surface-bound CH3C(CH2)NH2 on aluminum-terminated θ-CuAl2(001) by optB88-vdW//rev-vdW-DF2 (remark: the same calculation in rev-vdW-DF2 missed its lab check on binding energies) → Gibbs adsorption energy within the harmonic approximation at 200 °C and 10 Pa -0.44 eV, Gibbs adsorption energy within the harmonic approximation at 300 °C and 10 Pa -0.15 eV, Gibbs adsorption energy within the harmonic approximation at 400 °C and 10 Pa 0.15 eV
gas-phase electron-impact dissociative ionization e + Al(OAc)2 → Al(OAc)⁺ + OAc + 2e by r²SCAN-D4//ωB97X-D3(BJ) (remark: not checked against measurements) → reaction threshold energy from thermochemistry at 0 K 11.51 eV
amorphous SiO2 with 4.1 OH per nm², reaction O-H* + Hf(MeCp)2Me(OMe) → O-Hf(MeCp)2(OMe)* + CH4 (Hf(MeCp)2Me(OMe) = methoxo(methyl)bis(methylcyclopentadienyl)hafnium) at a full inhibitor layer of trimethoxy(propyl)silane (bound by Si(nPr)(OMe)3 + H* → SiC5H13O2* + CH4O; 2.8 per nm²), less one molecule per cell,, 1.45 nm² cell by rev-vdW-DF2//r²SCAN+rVV10 (remark: not checked against measurements; a spectator ligand has slipped on or left its metal; one patch of a glass that a learned potential made; the slab has a lower form) → reaction energy from the separated reactants to the adsorbed products -1.23 eV
diamond cubic Si in Fd-3m, Ti at a substitutional site, charge -1, spin 1/2, about D2d symmetry, nucleus: Si with 4 Si at 2.34 to 2.36 Å, 5.98 Å from the atom with the most spin, mean of 8 alike by DD-PBE0 on HSE06 geometries (remark: sensitive to the k-mesh; the isotropic part lacks core polarization) → ²⁹Si isotropic hyperfine coupling constant 1.67 MHz, anisotropic HF interaction constant b for ²⁹Si (defined by A∥ = a + 2b) -0.29 MHz
MgO in Fm-3m, complex of a B substitutional on Mg and H at an interstitial site, charge +2, Cs symmetry, local vibrational mode: the 2nd highest of 7, mainly a stretch of O-B by r2SCAN (remark: its lab check passed, but had no case like this) → deuterium isotopic shift Δν in the harmonic approximation (D substituted for the defect H) -5.5 cm-1, harmonic H/D frequency ratio with the defect's H replaced by D 1.005, change in harmonic wavenumber when the defect's boron-11 atom is replaced by boron-10 42.6 cm-1, ¹⁶O → ¹⁸O isotope shift of the harmonic frequency for an O atom 1.40 Å from the defect B atom -9.8 cm-1
an isolated pair of neutral Be and W atoms, lowest electronic state found, positive if the W end is positive by scalar-relativistic r²SCAN → net electric dipole at a pair distance of 1 Å 2.96 D, net electric dipole at a pair distance of 1.1 Å 2.90 D, net electric dipole at a pair distance of 1.2 Å 2.68 D, net electric dipole at a pair distance of 1.3 Å 0.79 D, net electric dipole at a pair distance of 1.4 Å 1.11 D, net electric dipole at a pair distance of 1.5 Å 1.14 D
Cu in Fm-3m, F at a vacancy trap site, F coordinated by 12 Cu, vacancy formation energy included, F referenced to gas-phase F2 by PBEsol on rescaled r²SCAN geometries (remark: not checked against measurements; it has a very soft mode at the vacancy, so its vibrations are rough) → ZPE-corrected solution energy (ZPE from r2SCAN) -0.38 eV
sublimation of 1/4 mol of solid Mo4F20 to give 1 mol of gaseous MoF5, C2/m phase, molecular solid, 1 formula unit in each primitive cell by rev-vdW-DF2 (remark: this method missed its lab check on differences between like compounds; this functional's sublimation energies depend on the pseudopotentials) → sublimation energy excluding zero-point and thermal contributions 101.9 kJ mol⁻¹, subl. enthalpy (298 K) 96.8 kJ mol⁻¹
low-density a-InGaZnO4 (ρ = 5.53 g/cm³), O atom (neighbours Zn at 1.96 Å (which has 4 O), In at 2.08 Å (4 O), In at 2.13 Å (5 O), In at 2.46 Å (5 O); 2.51 Å from the defect) at an O vacancy (charge +2; the missing O was bonded to 1 In, 1 Ga and 1 Zn; nearest metals Ga at 2.0 Å, Zn at 2.1 Å, In at 2.3 Å, Ga at 2.6 Å and Ga at 3.3 Å) by HSE06 on r²SCAN geometries (remark: such values missed their lab check; a learned potential made the glass; includes a lasting rearrangement of the glass) → ¹⁷O NMR quadrupolar coupling parameter C_Q -3.92 MHz, quadrupole asymmetry parameter η 0.40
tetragonal BaTiO3, Si at an interstitial site, atoms exchanged with reservoirs of the pure elements by r²SCAN with HSE06 band edges (remark: the perfect host is probably unstable at 0 K; a lower state may be missing; not checked against measurements) → formation energy (EF = Eg/2) -1.48 eV, defect charge state q (EF at midgap) 4 e
Mn substitution at W paired with a neighbouring H adatom, free-standing 2D 2H-WSe2 by HSE06 (remark: the same atoms are lower as another defect; such sites, shapes and spins missed their lab check) → QB(Mn) at q = -2 1.08 e, shortest H–Se interatomic distance at charge -2 1.49 Å, out-of-plane height of H above the monolayer's outer atomic plane in the -2 charge state 1.13 Å, QB(H) at q = -2 -0.11 e
MoO2Cl⁺ + I + 2e⁻ channel in electron ionization of gaseous MoO2ClI by ωB97M-V//ωB97X-D3(BJ) (remark: not checked against measurements) → reaction threshold energy from thermochemistry at 0 K 12.07 eV
Sr + Cs system (two neutral atoms in free space), CM-frame energies, classical scattering off the repulsive wall of the lowest electronic state found by scalar-relativistic Hartree-Fock (remark: not checked against measurements) → transport cross-section σtr at E = 100 eV 6.41 Å², transport cross-section σtr at E = 300 eV 3.74 Å², transport cross-section σtr at E = 1000 eV 1.93 Å², transport cross-section σtr at E = 3000 eV 1.02 Å²
the gas-phase ion-pair formation e⁻ + MoCl2(CO) → MoCl2⁻ + CO⁺ + e⁻ by r²SCAN-D4//ωB97X-D3(BJ) (remark: not checked against measurements; a ground state's spin is unsure) → reaction threshold energy from thermochemistry at 0 K 12.80 eV
Sr in place of Al at the 180° domain wall on (11-20) in wurtzite AlN, the armchair inversion boundary, charge -1, one defect per 107 Å² of wall by HSE06 on r²SCAN+rVV10 geometries (remark: not checked against measurements; uncorrected for its images' field, which can attract the wall) → absolute energy difference between the two domains 0.000 eV
Ir in Fm-3m, free-standing 0.77 nm thick (100) film, 4 atomic layers, with 6.7 N atoms/nm² adsorbed in an ordered layer on the top face by RPBE on rescaled r²SCAN geometries → DOS at EF per conductor atom 1.05 states/(eV atom)
freestanding (001)-oriented antipolar Pbca Hf0.5Zr0.5O2 thin film with a thickness of 6 cation layers, pristine surface, alternating planes of hafnium and zirconium, indexed using lattice parameters 10.0, 5.2 and 5.1 Å by r²SCAN+rVV10 (remark: not checked against measurements) → ⟨d_bond⟩ in cation layer 1 from the surface (both faces averaged) 2.058 Å, ⟨d_bond⟩ in cation layer 2 from the surface (both faces averaged) 2.140 Å, ⟨d_bond⟩ in cation layer 3 from the surface (both faces averaged) 2.142 Å
ZnO in P63mc, Cu_Zn at the (10-10) IDB* inversion domain boundary, charge state -1 by PBEsol on r²SCAN geometries (remark: not checked against measurements; the charge may not stay on the guest) → E_seg at the site nearest the fault plane, negative for binding -0.106 eV
gas-phase addition reaction of MoO2F2 with CH3OH giving Mo(OHCH2O)(OH)F2 by PBE0-D3(BJ) on a saddle from the learned potential OrbMol-v2 (remark: not checked against measurements; DFT didn't confirm this saddle) → singlet transition-state energy without ZPE relative to the free reactants 258.4 kJ mol⁻¹
amorphous Si4O5N2, reaction Si-N + HF → Si-F + H-N of one molecule with one Si-N bond, at one 1.73 Å bond picked as typical, with the attacked Si bonded to 2 O and 2 N, and the leaving N to 3 Si at angles of 131° and 131° to the bond by r²SCAN+rVV10 (remark: this method missed its lab check on reaction energies; a learned potential made the glass; the attacked bond doesn't fully break) → ΔrG at 25 °C and gas partial pressures of 1 bar each 0.24 eV, ΔrG at 400 °C and gas partial pressures of 1 bar each 0.84 eV, ΔrG at 900 °C and gas partial pressures of 1 bar each 1.61 eV
Al in Fm-3m, vacancy-mediated jump of one Pt solute atom into an adjacent vacant Al site, jump vector (0, 0.5, 0.5) in fractional coordinates, jump length 2.83 Å by r2SCAN (remark: not checked against measurements) → migration energy Em 1.08 eV
W-for-Ta substitution in amorphous Ta50C25N25, mean of the per-site values by r2SCAN (remark: not checked against measurements; a learned potential made the glass) → substitution energy relative to bulk W and bulk Ta 1.29 eV
the reaction Hf(NH)* → Hf* + NH* on Hf/N-terminated HfN(100) by rev-vdW-DF2 (remark: this method missed its lab check; the program warned about an electronic state) → activation barrier relative to the adsorbed reactant 2.36 eV
Si(001)-(2×1) with all other surface sites capped by H, reaction BH3(g) → BH2* + H* (dissociative adsorption; BH2 goes to the Ge atom and H to the Si atom) at the two atoms of one dimer (bare Si and bare Ge), 2.36 nm² surface cell by HSE06-D3(BJ)//r²SCAN+rVV10 (remark: not checked against measurements; other bonds change too) → E_rxn (product vs. separated reactants) -2.18 eV
CoSi2 in Fm-3m, Si-on-Co antisite defect by RPBE + dilute-defect thermodynamics (remark: not checked against measurements) → effective formation energy at 300 °C in the stoichiometric crystal 0.53 eV, E_f^eff (300 °C, 0.2 at.% excess Co) 1.46 eV, E_f^eff (300 °C, 0.2 at.% excess Si) -0.01 eV
OH-terminated amorphous Al2O3 (7.2 OH nm⁻²), surface Al atom (bonded to 5 O, and to N of the adsorbate; 1.9 Å below the adsorbate-free surface's top heavy atom) beside intact adsorbed pyridine, at a coverage of 0.90/nm² by r²SCAN on r²SCAN+rVV10 geometries (remark: one small patch, and a learned potential made the glass; the surface is metastable, as it has a lower form) → Q_Bader of Al (ground state) 2.51 e, Bader charge of Al with the core hole (hole charge included) 2.94 e
a-In-Ga-O (cation ratio In:Ga = 1:1), In atom (neighbours O at 2.10, 2.12, 2.18, 2.24, 2.26 and 2.44 Å; nearest metal Ga at 3.06 Å; 4.8 Å from the defect) at an O vacancy holding one H (charge 0; as H on metal; the missing O was bonded to 1 In and 2 Ga; nearest metals In at 1.6 Å, Ga at 2.0 Å, Ga at 2.7 Å, Ga at 3.5 Å and In at 3.7 Å) by LAK on r²SCAN geometries (remark: not checked against measurements; a learned potential made the glass; the isotropic part lacks core polarization; this form is never the stable one in HSE06) → ¹¹⁵In isotropic hyperfine coupling constant 39.2 MHz, ¹¹⁵In hyperfine coupling tensor principal component (smallest in magnitude) 36.5 MHz, ¹¹⁵In hyperfine interaction along the principal axis of second-strongest coupling 37.2 MHz, principal ¹¹⁵In hyperfine coupling constant of greatest magnitude 43.8 MHz
gas-phase reaction Fe(CO)4(OH2) → Fe(CO)3(OH2) + CO by a collision-limit estimate on CCSD(T)//PBE0-D3(BJ) (remark: not checked against measurements; a ground state's spin is unsure; a large T1 diagnostic; the program warned about an electronic state) → log10 of an upper bound on the high-pressure rate constant in s⁻¹ at 200 °C 6.4, log10 of an upper bound on the high-pressure rate constant in s⁻¹ at 300 °C 8.6, log10 of an upper bound on the high-pressure rate constant in s⁻¹ at 400 °C 10.2
Si(OH)2 + H⁻ channel of DEA to gaseous SiH(OH)2 by r²SCAN-D4//ωB97X-D3(BJ) (remark: not checked against measurements) → reaction threshold energy from thermochemistry at 0 K 1.27 eV
elementary step CH3N(CH2)CHCHN(CH2)CH3* → CH3N(CH2)CHCHN(CH2)CH2* + H* on the Ni-terminated (100) surface of δ-Ni2Si (axes b < a < c) by r²SCAN+rVV10//rev-vdW-DF2 (remark: the same calculation in rev-vdW-DF2 missed its lab check) → activation barrier relative to the adsorbed reactant 1.17 eV
wurtzite-phase AlN(0001) layer between two tantalum (111) contacts held at the same potential, thickness 8 cation planes, bcc-Ta strained in plane to the ferroelectric, atomically sharp interfaces, monodomain by PBEsol on r²SCAN+rVV10 geometries (remark: the same calculation in r2SCAN+rVV10 missed its lab check; an electrode reconstructed; includes any change in the interface's bonding) → electron barrier change ΔΦn upon polarization switching (away from the electrode minus toward it) -0.06 eV
gas-phase dissociation SiH3(OtBu) → SiH3 + OtBu by CCSD(T)//ωB97X-D3(BJ) (remark: not checked against measurements) → bond dissociation energy at 0 K 4.79 eV